{"compound": "Ra₂OsO₆", "space_group": "Fm3̄m, cubic", "method": "r²SCAN", "conduction-band density-of-states effective mass [m0]": 2.1, "effective conduction band density of states (300 K) [per cm³]": 7.6e+19, "splitting between the lowest and second-lowest conduction bands [eV]": 0.66, "effective mass of holes [m0]": 4.5, "hole DOS mass m_dh [m0]": 17, "effective density of states at the valence band edge at 300 K [per cm³]": 1.8e+21}
{"compound": "La3AsN", "space_group": "C2/m", "method": "r2SCAN+rVV10", "electron occupation of the 5d subshell per lanthanum atom": 1.9, "lanthanum 5d band centre (filled states only, Fermi level at zero) [eV]": -2.26, "electron occupation of the 4f subshell per lanthanum atom": 0.2, "lanthanum 4f band centre (filled states only, Fermi level at zero) [eV]": -2.17, "electron occupation of the 4s subshell per arsenic atom": 1.5, "arsenic 4s band centre (filled states only, Fermi level at zero) [eV]": -10.60}
{"compound": "BaAcBS4", "space_group": "P21/m", "method": "HSE06", "calculated band gap [eV]": 3.4}
{"compound": "Fr2MgZn3F12", "space_group": "R-3m", "method": "r²SCAN", "distance between the nearest zinc and fluorine atoms [angstrom]": 1.92, "distance between the nearest magnesium and fluorine atoms [angstrom]": 1.98, "distance between the nearest francium and fluorine atoms [angstrom]": 3.16}